Relaxed structures from a DFT study of interstitial H near the interface of amorphous ZrO2 on amorphous Al2O3

They can include metastable forms and reference structures, such as a clean host or a free molecule. Learned potentials proposed many of the starting structures, and made any amorphous part.

A periodic cell (Al52HO158Zr40, net moment 1 μB), relaxed in r2SCAN:
251
Lattice="11 0 0 0 11 0 0 0 23.5601" pbc="T T T"
O 0.695 4.498 0.127
Al 3.28 7.123 0.068
Zr 0.015 6.547 0.154
Zr 4.612 2.247 0.422
Zr 1.103 9.451 0.375
O 9.597 3.085 0.505
O 3.722 5.394 0.535
O 7.078 7.233 0.523
O 2.3 0.139 0.568
Zr 8.113 1.783 0.822
O 10.093 8.274 1.047
Zr 4.474 9.974 1.032
Zr 8.033 8.899 1.061
O 1.666 7.534 1.257
O 4.372 7.758 1.402
O 8.589 10.928 1.422
O 7.431 4.958 1.594
O 0.835 1.924 1.656
O 6.305 9.803 1.751
Zr 5.341 5.777 1.872
O 4.337 1.059 1.988
O 4.991 3.659 2.006
Zr 10.991 3.79 2.148
O 10.212 5.849 2.108
O 0.766 9.774 2.393
O 6.95 1.603 2.589
O 3.332 9.857 2.7
Zr 2.078 0.583 2.757
O 1.616 4.304 3.045
Zr 10.631 8.021 3.061
O 8.49 8.912 3.109
Zr 2.95 7.909 3.22
Zr 8.275 5.31 3.403
O 3.924 6.127 3.358
O 6.637 6.675 3.38
Zr 7.419 10.765 3.442
Zr 5.173 2.379 3.594
O 9.48 3.565 3.556
O 1.242 7.012 3.895
O 3.269 1.617 4.093
O 9.066 0.706 4.21
O 6.939 3.907 4.234
O 9.374 6.928 4.397
O 0.976 0.714 4.466
O 6.052 9.549 4.452
Zr 2.64 4.984 4.589
O 4.397 3.908 4.712
Zr 7.444 7.918 4.878
Zr 8.354 2.481 5.035
O 10.911 8.931 4.968
O 6.48 1.422 5.143
O 3.403 8.38 5.126
Zr 10.413 10.806 5.529
O 1.783 3.39 5.619
O 8.483 9.622 5.629
O 7.501 5.966 5.738
Zr 2.329 1.408 5.971
Zr 5.804 4.749 6.02
Zr 10.886 7.11 6.07
Zr 4.745 9.444 6.109
O 4.146 0.413 6.215
O 10.178 5.105 6.243
O 1.595 5.905 6.174
O 10.029 1.939 6.288
O 4.161 5.936 6.455
O 7.678 3.432 6.726
O 6.477 8.302 6.666
O 1.288 10.86 6.786
O 4.83 3.259 7.222
Zr 0.728 4.114 7.208
Zr 5.734 1.422 7.403
Zr 8.495 5.202 7.547
O 1.091 8.083 7.463
Zr 7.79 9.743 7.535
O 7.769 0.825 7.636
O 9.449 7.205 7.637
O 9.91 10.442 7.603
Zr 2.867 6.893 7.682
O 1.589 2.338 7.893
O 3.732 8.749 7.947
O 5.788 10.369 7.879
O 6.408 5.277 8.027
Zr 9.558 1.608 8.277
O 10.009 3.733 8.429
Zr 0.74 9.868 8.464
O 1.524 5.461 8.561
O 3.913 0.964 8.778
Zr 5.084 4.178 9.099
H 6.106 7.863 9.15
O 6.126 2.35 9.244
O 8.26 9.038 9.343
O 0.054 0.795 9.513
O 4.068 6.055 9.466
Zr 4.295 10.074 9.491
O 8.585 5.565 9.586
Zr 2.25 1.776 9.768
O 3.187 3.643 9.831
Zr 9.496 7.408 9.874
O 5.752 8.336 9.916
O 2.19 10.392 9.859
O 8.891 2.198 10.118
O 0.043 8.746 10.072
O 2.271 7.425 10.38
Zr 2.062 5.335 10.513
O 0.793 3.697 10.63
Zr 9.598 4.04 10.648
O 5.928 10.842 10.59
O 5.648 3.987 11.098
O 10.698 6.056 11.088
Zr 5.807 1.791 11.18
Zr 4.419 7.239 11.162
Zr 7.555 9.762 11.195
O 3.837 1.502 11.396
O 3.796 9.125 11.425
Zr 10.137 0.815 11.469
O 8.509 7.873 11.575
Zr 1.573 8.999 11.584
O 1.337 1.434 11.731
O 8.059 0.589 12.02
O 8.257 4.479 12.182
O 3.261 5.881 12.227
O 6.191 6.584 12.193
O 10.177 2.729 12.279
Al 6.527 4.83 12.315
O 10.919 10.104 12.34
Al 0.891 3.146 12.357
Al 2.801 1.228 12.856
Al 10.807 6.292 12.867
O 1.162 7.471 13.037
O 6.423 2.238 13.068
Al 7.588 7.398 13.09
O 0.722 4.783 13.189
O 7.096 9.174 13.154
O 2.132 10.47 13.364
O 2.259 2.894 13.515
Al 8.088 1.443 13.615
O 9.144 6.352 13.683
O 4.257 0.656 13.838
Al 2.755 6.6 13.822
O 9.787 0.76 13.889
O 6.641 4.7 14.084
O 3.588 8.198 14.093
Al 0.317 10.706 14.07
Al 8.425 4.615 14.155
Al 3.594 10.023 14.413
Al 5.593 1.562 14.482
O 8.668 2.891 14.518
O 4.392 5.898 14.673
O 7.018 0.514 14.782
Al 1.552 4.079 14.821
Al 6.887 9.73 14.83
O 6.8 7.373 14.883
O 0.863 1.215 15.065
Al 10.24 2.149 15.106
Al 4.938 7.568 15.172
Al 5.411 4.657 15.327
O 1.956 5.828 15.252
O 5.201 9.512 15.407
O 10.833 9.666 15.408
O 10.858 3.856 15.486
O 5.196 2.876 15.6
O 8.241 9.207 15.845
O 3.042 10.766 15.94
O 8.44 5.252 15.976
Al 8.216 7.339 16.082
Al 2.197 1.327 16.214
O 2.396 3.185 16.159
O 9.993 7.102 16.384
O 9.658 1.248 16.522
Al 9.335 10.446 16.548
Al 10.249 5.205 16.606
Al 0.065 8.474 16.687
O 4.338 7.408 16.839
Al 2.249 6.25 16.991
O 5.861 4.928 17.077
Al 4.348 10.3 17.157
Al 5.494 2.432 17.345
O 1.633 7.924 17.333
O 5.261 0.761 17.374
O 7.24 2.868 17.544
Al 7.648 4.679 17.507
O 0.712 5.509 17.546
O 7.366 7.18 17.672
O 8.027 0.001 17.817
Al 8.512 1.681 17.756
O 10.349 9.705 17.822
O 2.467 1.539 17.927
Al 2.52 3.383 17.953
Al 5.624 7.646 17.996
O 9.57 4.374 18.101
O 3.19 5.182 18.061
O 5.561 9.375 18.189
O 2.986 10.07 18.387
O 4.39 3.171 18.596
Al 4.897 4.998 18.638
Al 2.139 8.658 18.871
Al 6.918 10.232 18.904
O 1.148 3.542 19.13
Al 0.134 5.048 19.217
O 9.118 2.069 19.335
O 7.605 5.126 19.253
Al 2.67 0.502 19.439
O 5.308 6.604 19.359
Al 10.682 10.376 19.427
Al 8.007 6.958 19.454
O 0.843 0.63 19.738
O 9.737 6.847 19.654
O 7.672 8.84 19.707
Al 8.795 3.846 19.779
O 0.683 8.986 19.838
O 1.123 6.236 20.159
O 3.046 7.914 20.158
O 6.682 0.427 20.267
Al 0.976 2.303 20.383
O 5.327 4.443 20.448
O 2.729 1.995 20.467
Al 3.958 3.212 20.568
Al 0.008 7.548 20.595
O 9.434 10.79 20.575
Al 8.242 1.284 20.72
O 10.24 4.247 20.735
O 3.731 10.63 20.755
Al 2.686 6.305 20.998
O 7.818 3.051 21.066
Al 5.703 6.085 21.178
O 7.258 6.95 21.181
O 2.962 4.519 21.335
Al 5.254 0.286 21.439
Al 7.232 8.686 21.41
Al 3.947 8.877 21.38
O 5.046 2.224 21.586
O 5.648 9.361 21.698
Al 6.353 3.464 21.849
O 4.307 6.949 21.937
O 0.411 2.398 22.087
O 0.048 8.062 22.299
Al 9.496 10.624 22.326
O 8.422 1 22.493
Al 10.312 3.844 22.541
O 6.347 5.07 22.604
O 1.931 6.342 22.648
O 8.384 9.281 22.599
O 9.383 5.494 22.941
O 3.09 8.919 23.034
Al 2.461 4.536 23.103
O 0.032 10.95 23.078
O 5.08 0.352 23.219
O 2.728 2.763 23.429
Al 1.238 1.518 23.482
O 6.557 2.7 23.508
Al 7.721 5.692 23.526

A periodic cell (Al52HO158Zr40, charge -1), relaxed in r2SCAN:
251
Lattice="11 0 0 0 11 0 0 0 23.5601" pbc="T T T"
O 0.71 4.494 0.13
Al 3.276 7.129 0.085
Zr 0.025 6.547 0.165
Zr 4.631 2.246 0.442
Zr 1.124 9.457 0.404
O 9.623 3.061 0.516
O 3.73 5.401 0.539
O 7.101 7.223 0.484
O 2.329 0.138 0.579
Zr 8.126 1.768 0.859
Zr 4.502 9.968 1.046
O 10.109 8.274 1.073
Zr 8.032 8.894 1.103
O 1.689 7.536 1.244
O 4.4 7.774 1.39
O 8.629 10.91 1.382
O 7.466 4.906 1.565
O 0.871 1.919 1.668
O 6.322 9.813 1.8
Zr 5.373 5.783 1.857
O 4.341 1.083 2.008
O 5.027 3.672 1.994
O 10.22 5.832 2.106
Zr 0.008 3.774 2.15
O 0.809 9.779 2.413
O 6.968 1.577 2.623
O 3.372 9.875 2.717
Zr 2.141 0.604 2.779
O 1.63 4.308 3.045
Zr 10.649 8.033 3.086
O 8.494 8.931 3.139
O 6.767 6.683 3.233
Zr 2.983 7.942 3.267
Zr 8.327 5.321 3.383
O 3.952 6.166 3.358
Zr 5.218 2.437 3.627
O 9.518 3.562 3.566
Zr 7.428 10.736 3.55
O 1.277 7.016 3.873
O 3.341 1.627 4.142
O 9.098 0.747 4.204
O 6.96 3.904 4.262
O 9.408 6.94 4.391
O 1.029 0.724 4.469
O 6.014 9.532 4.505
Zr 2.602 5.039 4.596
O 4.399 4.012 4.652
Zr 7.356 7.861 4.909
O 10.908 8.948 4.978
Zr 8.376 2.502 5.051
O 6.508 1.416 5.166
H 5.584 6.939 5.211
O 3.357 8.415 5.181
Zr 10.426 10.836 5.523
O 1.818 3.421 5.623
O 8.422 9.706 5.614
O 7.644 5.892 5.675
Zr 5.735 5.055 5.896
Zr 2.362 1.419 5.99
Zr 10.827 7.15 6.109
O 1.528 5.956 6.191
Zr 4.771 9.378 6.199
O 4.148 0.369 6.298
O 10.139 1.943 6.269
O 10.183 5.14 6.293
O 3.982 5.837 6.639
O 6.561 8.329 6.789
O 1.319 10.866 6.79
O 7.937 3.309 6.857
O 4.871 3.258 7.097
Zr 0.75 4.134 7.207
Zr 5.743 1.433 7.375
Zr 8.502 5.182 7.543
O 1.037 8.13 7.486
O 7.765 0.81 7.628
Zr 7.824 9.722 7.582
O 9.922 10.485 7.572
O 9.38 7.306 7.67
Zr 2.763 6.944 7.782
O 1.639 2.346 7.901
O 6.427 5.306 7.871
O 3.741 8.751 8.022
O 5.812 10.378 7.959
Zr 9.486 1.693 8.207
O 10.074 3.764 8.475
Zr 0.725 9.924 8.467
O 1.478 5.456 8.597
O 3.987 1.038 8.913
Zr 5.06 4.232 8.914
O 6.156 2.459 9.168
O 10.997 0.814 9.499
O 4.103 6.062 9.465
O 8.412 9.305 9.51
O 8.572 5.581 9.579
Zr 4.32 10.086 9.553
Zr 2.232 1.791 9.789
O 3.225 3.655 9.764
O 2.182 10.462 9.849
Zr 9.465 7.449 9.915
O 8.899 2.211 10.121
O 0.054 8.734 10.062
O 5.797 8.529 10.18
O 2.284 7.411 10.259
Zr 2.152 5.323 10.513
Zr 9.609 4.07 10.628
O 0.844 3.714 10.672
O 5.838 10.995 10.719
O 5.615 4.098 11.011
Zr 5.591 1.954 11.059
O 10.641 6.082 11.107
Zr 4.501 7.285 11.082
Zr 7.294 9.641 11.192
Zr 10.188 0.859 11.438
O 3.684 1.64 11.469
O 3.668 9.126 11.463
O 8.453 7.86 11.606
Zr 1.558 8.959 11.567
O 1.27 1.437 11.784
O 8.237 0.352 11.939
O 8.254 4.491 12.16
O 3.251 5.944 12.221
O 6.176 6.585 12.218
O 10.161 2.731 12.27
Al 6.527 4.849 12.256
O 10.94 10.117 12.3
Al 0.87 3.174 12.389
Al 2.728 1.229 12.923
O 6.462 2.131 12.901
Al 10.775 6.296 12.878
O 1.139 7.469 13.032
Al 7.558 7.369 13.129
O 0.668 4.79 13.226
O 6.972 9.119 13.178
O 2.106 10.476 13.409
Al 8.113 1.366 13.499
O 2.215 2.909 13.558
O 9.112 6.344 13.705
O 4.234 0.657 13.837
Al 2.753 6.611 13.821
O 9.807 0.752 13.877
O 6.613 4.643 14.03
Al 8.4 4.574 14.127
Al 0.309 10.684 14.059
O 3.555 8.205 14.16
Al 5.618 1.56 14.376
Al 3.573 10.025 14.433
O 8.639 2.843 14.458
O 7.022 0.497 14.704
O 4.381 5.889 14.68
Al 6.858 9.729 14.839
Al 1.522 4.082 14.851
O 6.777 7.322 14.914
O 0.848 1.199 15.088
Al 10.209 2.124 15.099
Al 4.918 7.556 15.196
Al 5.408 4.639 15.3
O 1.946 5.828 15.256
O 5.192 9.511 15.446
O 10.813 9.643 15.403
O 5.219 2.844 15.542
O 10.828 3.827 15.501
O 8.223 9.19 15.827
O 8.421 5.212 15.967
O 3.041 10.772 15.961
Al 8.198 7.316 16.086
Al 2.181 1.321 16.232
O 2.387 3.182 16.177
O 9.973 7.083 16.394
O 9.623 1.222 16.511
Al 9.323 10.421 16.545
Al 10.229 5.181 16.61
Al 0.052 8.457 16.691
O 4.329 7.389 16.863
Al 2.24 6.238 16.997
O 5.849 4.891 17.06
Al 4.35 10.295 17.169
Al 5.486 2.42 17.309
O 1.621 7.912 17.339
O 5.26 0.753 17.401
O 7.232 2.84 17.531
Al 7.637 4.643 17.5
O 0.699 5.494 17.543
O 7.358 7.17 17.68
Al 8.491 1.646 17.759
O 10.343 9.696 17.825
O 8.013 10.964 17.818
O 2.459 1.529 17.941
Al 2.522 3.372 17.968
Al 5.617 7.637 18.012
O 9.562 4.347 18.099
O 3.181 5.175 18.072
O 5.555 9.363 18.215
O 2.981 10.057 18.395
O 4.388 3.159 18.578
Al 4.893 4.979 18.633
Al 2.133 8.645 18.877
Al 6.92 10.207 18.93
O 1.146 3.532 19.136
Al 0.128 5.038 19.223
O 7.6 5.102 19.24
O 9.113 2.039 19.33
Al 2.673 0.489 19.449
O 5.307 6.581 19.361
Al 10.678 10.362 19.442
Al 8.006 6.934 19.456
O 9.741 6.81 19.648
O 7.684 8.818 19.726
O 0.845 0.615 19.75
Al 8.794 3.822 19.774
O 0.673 8.965 19.839
O 1.126 6.222 20.159
O 3.046 7.907 20.16
O 6.692 0.41 20.282
Al 0.978 2.293 20.391
O 5.328 4.422 20.442
O 2.733 1.987 20.468
Al 3.963 3.2 20.578
Al 0.002 7.527 20.601
O 9.44 10.773 20.601
Al 8.252 1.265 20.735
O 10.239 4.217 20.734
O 3.741 10.622 20.76
Al 2.69 6.297 21.003
O 7.815 3.033 21.054
Al 5.703 6.061 21.182
O 7.262 6.921 21.175
O 2.968 4.511 21.338
Al 7.244 8.657 21.437
Al 3.955 8.863 21.387
Al 5.264 0.273 21.452
O 5.051 2.207 21.588
O 5.657 9.344 21.699
Al 6.362 3.437 21.858
O 4.313 6.939 21.933
O 0.431 2.391 22.097
O 0.027 8.038 22.299
Al 9.496 10.618 22.367
O 8.439 1.009 22.503
Al 10.327 3.832 22.553
O 6.352 5.047 22.602
O 1.937 6.339 22.647
O 8.384 9.271 22.622
O 9.402 5.475 22.934
O 3.097 8.918 23.031
Al 2.474 4.536 23.111
O 0.055 10.942 23.082
O 5.102 0.342 23.232
O 2.749 2.763 23.433
Al 1.261 1.511 23.493
O 6.574 2.671 23.507
Al 7.737 5.669 23.52

A periodic cell (Al52HO158Zr40, net moment 1 μB), relaxed in r2SCAN:
251
Lattice="11 0 0 0 11 0 0 0 23.5601" pbc="T T T"
O 0.699 4.493 0.123
Al 3.288 7.12 0.081
Zr 0.019 6.544 0.157
Zr 1.11 9.446 0.391
Zr 4.635 2.248 0.457
O 9.603 3.08 0.5
O 3.733 5.394 0.549
O 7.078 7.228 0.534
O 2.31 0.128 0.589
Zr 8.124 1.759 0.817
O 10.108 8.276 1.053
Zr 8.038 8.898 1.082
Zr 4.487 9.98 1.06
O 1.67 7.519 1.278
O 4.366 7.769 1.423
O 8.615 10.906 1.396
O 7.438 4.958 1.618
O 0.836 1.911 1.66
O 6.316 9.805 1.779
Zr 5.347 5.77 1.895
O 4.328 1.052 2.01
O 5.006 3.663 2.027
Zr 10.971 3.77 2.12
O 10.213 5.853 2.122
O 0.802 9.748 2.418
O 6.956 1.593 2.546
Zr 2.112 0.596 2.771
O 3.36 9.865 2.755
O 1.612 4.283 3.002
Zr 10.631 8.011 3.062
O 8.509 8.893 3.129
Zr 2.946 7.921 3.223
Zr 8.284 5.313 3.432
O 3.901 6.148 3.362
O 6.638 6.666 3.397
Zr 7.419 10.778 3.479
Zr 5.213 2.389 3.642
O 9.495 3.563 3.553
O 1.254 6.985 3.936
O 9.162 0.681 4.139
O 3.288 1.646 4.115
O 6.949 3.831 4.217
O 9.4 6.926 4.419
O 1.012 0.717 4.478
Zr 2.572 4.989 4.545
O 6.058 9.516 4.465
O 4.363 3.991 4.676
Zr 7.455 7.912 4.9
O 6.639 1.251 5.037
Zr 8.411 2.422 4.992
O 10.931 8.921 4.978
O 3.516 8.31 5.158
Zr 10.436 10.796 5.52
O 1.755 3.408 5.627
O 7.544 5.907 5.686
O 8.475 9.658 5.653
H 4.215 6.826 5.807
Zr 2.341 1.435 5.977
Zr 5.874 4.558 5.976
Zr 10.9 7.112 6.074
Zr 4.798 9.495 6.142
O 4.175 0.469 6.243
O 1.636 5.931 6.239
O 10.037 1.922 6.278
O 10.202 5.13 6.269
O 4.207 6.075 6.444
O 7.653 3.353 6.706
O 6.498 8.31 6.683
O 1.331 10.858 6.792
Zr 0.741 4.128 7.239
O 4.677 3.337 7.305
Zr 5.746 1.514 7.392
Zr 8.488 5.221 7.535
O 1.054 8.108 7.505
O 9.389 7.261 7.642
Zr 7.799 9.731 7.58
O 9.93 10.465 7.585
O 7.779 0.817 7.704
O 1.577 2.34 7.925
Zr 2.759 6.989 7.862
O 5.805 10.405 7.887
O 6.447 5.251 7.97
O 3.728 8.799 7.981
Zr 9.54 1.618 8.263
O 9.982 3.735 8.418
Zr 0.743 9.929 8.485
O 1.484 5.453 8.617
O 3.974 1.038 8.866
Zr 5.098 4.256 9.076
O 6.179 2.457 9.228
O 4.112 6.085 9.426
O 0 0.755 9.537
O 8.403 9.272 9.477
Zr 4.324 10.1 9.535
O 8.6 5.59 9.58
Zr 2.272 1.815 9.799
O 3.189 3.686 9.884
Zr 9.486 7.45 9.899
O 2.2 10.459 9.859
O 5.81 8.529 10.147
O 0.062 8.742 10.067
O 8.938 2.187 10.154
O 2.295 7.436 10.185
O 0.783 3.712 10.648
Zr 9.599 4.064 10.633
Zr 2.078 5.35 10.561
O 5.876 10.979 10.659
Zr 5.671 1.911 11.125
O 5.589 4.061 11.125
O 10.684 6.086 11.092
Zr 4.522 7.294 11.069
Zr 7.311 9.629 11.186
Zr 10.197 0.871 11.486
O 3.751 1.576 11.454
O 3.69 9.12 11.451
O 8.486 7.86 11.599
Zr 1.575 8.982 11.569
O 1.315 1.458 11.767
O 8.234 0.351 11.951
O 8.26 4.477 12.166
O 3.262 5.99 12.197
O 6.201 6.588 12.209
O 10.186 2.74 12.312
Al 6.538 4.853 12.309
O 10.97 10.126 12.309
Al 0.895 3.177 12.379
Al 2.771 1.232 12.916
Al 10.796 6.305 12.87
O 6.497 2.122 12.966
O 1.156 7.484 13.011
Al 7.586 7.369 13.126
O 0.743 4.816 13.18
O 6.99 9.118 13.166
O 2.136 10.482 13.4
Al 8.128 1.348 13.542
O 2.249 2.914 13.545
O 9.139 6.333 13.693
O 4.266 0.655 13.844
Al 2.77 6.62 13.816
O 9.83 0.747 13.876
O 6.643 4.651 14.067
Al 0.344 10.687 14.072
Al 8.429 4.566 14.154
O 3.57 8.207 14.157
Al 5.641 1.541 14.431
Al 3.597 10.026 14.437
O 8.656 2.833 14.484
O 7.047 0.47 14.739
O 4.403 5.884 14.66
Al 1.559 4.092 14.842
Al 6.876 9.698 14.845
O 6.8 7.338 14.909
O 0.874 1.208 15.081
Al 10.239 2.131 15.098
Al 4.931 7.552 15.192
Al 5.416 4.636 15.317
O 1.97 5.839 15.252
O 5.204 9.501 15.445
O 10.842 9.643 15.403
O 10.85 3.852 15.463
O 5.23 2.842 15.566
O 8.251 9.183 15.831
O 8.444 5.22 15.971
O 3.058 10.779 15.961
Al 8.22 7.316 16.094
Al 2.201 1.329 16.233
O 2.401 3.19 16.177
O 9.997 7.084 16.391
O 9.656 1.226 16.512
Al 9.339 10.424 16.547
Al 10.255 5.192 16.608
Al 0.074 8.458 16.692
O 4.333 7.368 16.857
Al 2.274 6.248 16.999
O 5.862 4.897 17.07
Al 4.357 10.302 17.175
Al 5.505 2.421 17.332
O 1.641 7.915 17.345
O 5.286 0.75 17.406
O 7.252 2.849 17.534
Al 7.652 4.656 17.504
O 0.728 5.494 17.539
O 7.366 7.162 17.677
Al 8.514 1.655 17.753
O 10.358 9.694 17.821
O 8.03 10.974 17.812
O 2.478 1.537 17.942
Al 2.532 3.38 17.972
Al 5.623 7.629 18.009
O 9.582 4.362 18.101
O 3.198 5.173 18.08
O 5.559 9.356 18.2
O 2.992 10.064 18.399
O 4.405 3.159 18.595
Al 4.909 4.979 18.647
Al 2.146 8.65 18.883
Al 6.917 10.219 18.91
O 1.154 3.535 19.139
Al 0.142 5.041 19.217
O 7.609 5.106 19.247
O 9.123 2.05 19.329
O 5.316 6.586 19.369
Al 10.69 10.366 19.431
Al 2.679 0.495 19.453
Al 8.009 6.942 19.46
O 0.851 0.621 19.745
O 9.743 6.831 19.65
O 7.673 8.825 19.711
Al 8.802 3.828 19.776
O 0.686 8.973 19.842
O 1.129 6.226 20.165
O 3.053 7.908 20.17
O 6.688 0.413 20.273
Al 0.983 2.295 20.391
O 2.736 1.99 20.477
O 5.335 4.43 20.458
Al 3.968 3.202 20.586
Al 0.01 7.536 20.597
O 9.441 10.772 20.578
Al 8.249 1.267 20.719
O 10.243 4.235 20.736
O 3.737 10.624 20.771
Al 2.692 6.297 21.01
O 7.825 3.035 21.061
Al 5.709 6.072 21.193
O 7.264 6.936 21.183
O 2.971 4.512 21.349
Al 7.239 8.672 21.418
Al 3.954 8.87 21.396
Al 5.264 0.28 21.456
O 5.057 2.211 21.595
O 5.655 9.353 21.708
Al 6.365 3.451 21.856
O 4.315 6.943 21.95
O 0.423 2.391 22.095
O 0.048 8.047 22.301
Al 9.503 10.605 22.334
O 8.431 0.986 22.485
Al 10.319 3.839 22.538
O 6.359 5.059 22.612
O 8.391 9.262 22.607
O 1.94 6.339 22.66
O 9.387 5.487 22.951
O 3.091 8.913 23.048
Al 2.474 4.529 23.119
O 0.048 10.937 23.076
O 5.095 0.347 23.24
O 2.747 2.756 23.448
Al 1.254 1.509 23.489
O 6.571 2.693 23.509
Al 7.724 5.685 23.546
